Calculated properties

GdAuGe in P-6m2 by r2SCAN => magnetic moment 0.0 μB/atom
Fe2OI4 in C2/m by r²SCAN+rVV10 => magnetic moment 0.0 μB/atom
FeBrF in C2/m by r²SCAN+rVV10 => magnetic moment 0.0 μB/atom
K2Mn3S4 in P2/c by r²SCAN+rVV10 => magnetic moment 0.0 μB/atom
ZrCrB4 in Cmmm by r2SCAN => magnetic moment 0.0 μB/atom
Li4SrCaSi2 in R-3m by r²SCAN+rVV10 => magnetic moment 0.0 μB/atom
Mn2VReO6 in P21/c by r2SCAN => magnetic moment 0.6 μB/atom
ordered In0.25Ga0.75 in Pmmn by r2SCAN => magnetic moment 0.0 μB/atom
Cs2AgHgF6 in I4/mmm by r²SCAN+rVV10 => magnetic moment 0.0 μB/atom
GdHfTa3C5 in Cm by r2SCAN => magnetic moment 0.0 μB/atom
(H3O)YF4 in Cc by PBE => magnetic moment 0.0 μB/atom
ordered Cs0.5Na2.5As in Immm by r²SCAN+rVV10 => magnetic moment 0.0 μB/atom
RbScCl3 in P63/mmc by r²SCAN+D3 => magnetic moment 0.0 μB/atom
Tl4PbO3 in P3m1 by HSE06 => magnetic moment 0.0 μB/atom
K2BaMnV2O8 in P-3m1 by r²SCAN+U (remark: the magnetic order is undecided) => magnetic moment 0.4 μB/atom
Mn3WO6 in R3 by r²SCAN+U+rVV10 => magnetic moment 0.5 μB/atom
CrReB in Ima2 by r2SCAN => magnetic moment 0.0 μB/atom
PdIn2I8 in C2/m by optB86b-vdW => magnetic moment 0.0 μB/atom
CrRuF8 in P-1 by r²SCAN+rVV10 => magnetic moment 0.0 μB/atom
Cs3NbIn2Sn3 in Cmcm by r2SCAN => magnetic moment 0.0 μB/atom
ordered Hf0.5Zr1.5Ni in Fmm2 by r2SCAN => magnetic moment 0.0 μB/atom
Na2TiV2O8 in C2/m by r²SCAN+rVV10 => magnetic moment 0.0 μB/atom
AgSeS2 in C2 by PBE => magnetic moment 0.0 μB/atom
Pb2AlCl7 in Pmn21 by r²SCAN+rVV10 => magnetic moment 0.0 μB/atom